crystal & symmetry & system & theory & result \\
\hline
monoclinic Fe5Pd & P2/m & - & HSE12s & V/N 14.1 Å³ per atom \\
orthorhombic V3GaN & Cmcm & neutral vacancy on the vanadium sublattice (site 2 of 2), 30-atom host supercell, chemical potentials taken from the elemental phases & r2SCAN+SOC & formation energy 2.01 eV \\